Computed values

1. Cs3KRb2O6 (Imm2): PBEsol volume 23.3 Å³/atom
2. LiVS2 (C2/m): PBEsol net magnetic moment 0.00 μB/atom